DFT results

Crystal & Symmetry & Functional & Result \\
\hline
CaHgSi & F-43m & HSE06 with spin-orbit coupling & band gap by HSE06 with spin-orbit coupling 0.35 eV; inversion energy by HSE06 (negative if inverted) 0.35 eV \\
TlAuS₂ (thallium gold sulfide) & I-42d, no. 122 & HSE06 with spin-orbit coupling & band gap by HSE06 with spin-orbit coupling 0.12 eV; inversion energy by HSE06 (negative if inverted) -1.09 eV; topological band gap by HSE06 0.12 eV \\
BaIn₂As₂ (barium indium arsenide) & P6₃/mmc, no. 194 & HSE06 with spin-orbit coupling & band gap by HSE06 with spin-orbit coupling 0.27 eV; inversion energy by HSE06 (negative if inverted) 0.27 eV \\
lead polonide & P6₃/mmc, no. 194 & HSE06 with spin-orbit coupling & band gap by HSE06 with spin-orbit coupling 0.00 eV; inversion energy by HSE06 (negative if inverted) -2.22 eV; topological band gap by HSE06 0.00 eV \\
Rb₂CuTaTe₄ (rubidium copper tantalum telluride) & Fddd, no. 70 & HSE06 with spin-orbit coupling & band gap by HSE06 with spin-orbit coupling 1.99 eV; inversion energy by HSE06 (negative if inverted) 2.10 eV \\
PbBi2Te2Se2 & R-3m & HSE06 with spin-orbit coupling & band gap by HSE06 with spin-orbit coupling 0.13 eV; inversion energy by HSE06 (negative if inverted) -0.13 eV \\